Calculated properties

Calculations on the reaction Hf(NMe2)4 → C8H23HfN4* + H* (by C-H scission; Hf(NMe2)4 = tetrakis(dimethylamido)hafnium) at a full inhibitor layer of 1,3-dimethylimidazol-2-ylidene (bound by IMe → C5H7N2* + ½ H2; 3.4 per nm²) on clean (111) surface of copper (1.48 nm² cell, gas at 10 Pa) with transition-state theory on r2SCAN+rVV10 (remark: not checked against measurements; a product has no bond to the surface, and might desorb; assumes that the H is carried off; its electronic state is in doubt; the inhibitors move aside, over an unknown barrier; with estimated vibrations) yield a log10 of the net rate per site in s⁻¹, ignoring competing reactions (150 °C) of -18.7, a log10 of the net rate per site in s⁻¹, ignoring competing reactions (250 °C) of -16.1 and a log10 of the net rate per site in s⁻¹, ignoring competing reactions (350 °C) of -14.4.
With rev-vdW-DF2, we obtain for the band of the O-H stretch of OH bonded to Hf and Si (one mode per cell) at the reacting site after the step Hf-O-H* + SiH3(NiPr2) → Hf-O-SiH3* + HNiPr2 (earlier: HfCl4 binds at O-H and loses Cl as HCl, then H2O replaces the grafted group's Cl with OH, releasing HCl (three times)) on α-cristobalite SiO2(101) slab bearing 4.9 single silanols (≡Si-OH) per square nanometer of surface (1.6 nm² cell) (remark: not checked against measurements; the product may have lower forms) an infrared intensity (per cell, field normal to the surface) of 13 km/mol.
With HSE06, we obtain for an O vacancy with added H near the interface of amorphous Al2O3 on amorphous InGaZn4O7 (0.2 Å into the amorphous InGaZn4O7 from interface 2) (remark: one site in one model; the passivant doesn't stay bonded at the defect) a net spin moment (charge state +3) of 0.00 μB, a length of the H atom's shortest bond, to O (charge state +3) of 0.964 Å and an intrinsic atomic orbital (IAO) charge of the H atom (charge state +3) of 0.40 e.
With r2SCAN on rescaled PBEsol geometries, we obtain for an unsupported (100) film with a thickness of 0.52 nm, made of Co [Fm-3m, No. 225] (3 atomic layers) a largest atomic magnetic moment of 1.99 μB, a lowest atomic magnetic moment (negative if opposed to the largest) of 1.79 μB and a net sum of the atomic magnetic moments (per 3-atom cell) of 5.77 μB.
With r2SCAN with semicore states, we obtain for an In atom (bonded to 4 O at 2.01 to 2.12 Å) in amorphous oxide with a metal composition of In:Ga:Zn = 2:1:1 (defect-free, quenched sample 7) (remark: such values missed their lab check, which had only other elements; a learned potential made the glass) a quadrupole coupling C_Q of ¹¹⁵In of -289 MHz.
Calculations on polar orthorhombic (Pca21) ZrO2 with Ce on 6.25% of the cation sites, with the dopants filling adjacent cation planes in turn, normal to the polar phase's b axis (stress-free, Zr30Ce2O64 cell, single domain, axis 1 the long one and 3 along the polarization as counted from fluorite) with r2SCAN (remark: not checked against measurements) yield an elastic constant C44 of 83 GPa, an elastic constant C55 of 79 GPa and an elastic constant C66 of 114 GPa.
Calculations on a Pt atom (bonded to 9 Pt at 2.70 to 2.84 Å and 2 Al at 2.83 to 2.96 Å; in the electrode's outer plane) in a stack of amorphous Al2O3 between Pt(111) electrodes with r2SCAN ΔSCF (remark: atoms' shifts narrowly missed their lab check; one small model of the interface) yield a core-level Pt 4f binding-energy shift (relative to the mean line inside the electrode) of -0.03 eV.
With HSE06 on r2SCAN geometries, we obtain for a Zn atom (bonded to 3 O; 3.21 Å from the defect) at an O vacancy (charge +2; the missing O was bonded to 2 In and 1 Zn; nearest metals Zn at 2.8 Å, In at 2.9 Å, Zn at 3.2 Å, In at 3.3 Å and Ga at 3.6 Å) in low-density amorphous InGaZnO4 (5.53 g/cm³) (remark: such values missed their lab check; a learned potential made the glass) a quadrupole coupling C_Q of ⁶⁷Zn of 48.2 MHz.
With ωB97X-D3(BJ), we obtain for gaseous Zr(NEtMe)4⁻ (doublet, anion of: tetrakis(ethylmethylamido)zirconium (TEMAZ)) (remark: more diffuse functions might bind the anion more; the ion is at best metastable) a shortest Zr-N distance (center to ligand) of 2.129 Å, a longest Zr-N distance (center to ligand) of 2.146 Å, a smallest N-Zr-N angle of 99 degrees and a largest N-Zr-N angle of 128 degrees.
Calculations on the band of the antisymmetric deformation of CH3 bonded to N (mixed with the antisymmetric deformation of CH3 bonded to C; scissor of CH2 bonded to C and N; 10 modes per cell) at the reacting site after the step Hf(NEtMe)4 → Hf(NEtMe)3* + NEtMe* on clean silicon (100) surface with p(2×2) dimer buckling (1.2 nm² cell) with r2SCAN+rVV10 (remark: the product may have lower forms) yield a share of the named motion in the band of 54 %.
With ωB97M-V/SMD//B3LYP-D4 with no outer waters and a literature proton hydration energy, we obtain for the aqueous half-reaction [Cu(C2H6O7P2)(H2O)3] + e⁻ ⇌ [Cu(C2H6O7P2)(H2O)]⁻ + 2 H2O (ligand, in any protonation state: 1-hydroxyethane-1,1-diphosphonate) (remark: this method missed its lab check; the method's mean absolute error on like measurements is 0.49 V) a standard reduction potential vs SHE of 0.34 V.
Calculations on the gas-phase dissociative ionization e⁻ + SiBr3I → SiBr3⁺ + I + 2 e⁻ with ωB97M-V//ωB97X-D3(BJ) (remark: not checked against measurements) yield a thermochemical threshold energy at 0 K of 10.47 eV.